Computed values

## gahnite (Al2ZnO4), point defect Co(Zn), on 1 of 4 sublattice sites
HSE results
cell length a: 8.084 angstrom
mean distance between the dopant and its 4 nearest neighbours: 1.956 angstrom
relative variation of the volume per atom: 0.143 %

## Zn3HfMg2 (P4/mmm, No. 123)
r²SCAN results
cell length a: 3.159 angstrom
c-axis length: 10.40 angstrom
density ρ: 6.773 g/cc
⟨d_NN⟩: 2.819 angstrom
minimum interatomic distance: 2.811 angstrom

## AuNi3O (Pm-3m, No. 221), point defect Ga(Au), on 1 of 7 sublattice sites
r²SCAN results
cell length a: 3.823 angstrom
mean distance between the dopant and its 12 nearest neighbours: 2.636 angstrom
relative variation of the volume per atom: -0.696 %

## FeZr10Sb5 (C2, No. 5), point defect Sc(Zr) (6-fold site), on 1 of 20 sublattice sites
GGA-PBEsol results
cell length a: 12.33 angstrom
unit-cell parameter b: 11.05 angstrom
c-axis length: 5.455 angstrom
mean distance between the dopant and its 6 nearest neighbours: 2.840 angstrom
relative variation of the volume per atom: -0.114 %

## Mg2TeO5 (C2/c, No. 15), point defect In(Mg), doped with 8.33% indium
r²SCAN results
cell length a: 10.45 angstrom
unit-cell parameter b: 5.197 angstrom
c-axis length: 7.235 angstrom
mean distance between the dopant and its 6 nearest neighbours: 2.181 angstrom
relative variation of the volume per atom: 2.431 %

## Zn3Hg4CdTe8 (Cmm2, No. 35), point defect Ga(Zn) (site 2 of 2), on 1 of 6 sublattice sites
r²SCAN results
cell length a: 9.077 angstrom
unit-cell parameter b: 9.171 angstrom
c-axis length: 12.74 angstrom
mean distance between the dopant and its 4 nearest neighbours: 2.766 angstrom
relative variation of the volume per atom: 1.174 %

## GaPd14V (P4/mmm, No. 123)
r²SCAN results
cell length a: 5.523 angstrom
c-axis length: 7.705 angstrom

## InPdPtLa (P-6m2, No. 187)
r²SCAN results
cell length a: 4.645 angstrom
c-axis length: 9.452 angstrom
density ρ: 10.44 g/cc
⟨d_NN⟩: 2.857 angstrom
minimum interatomic distance: 2.763 angstrom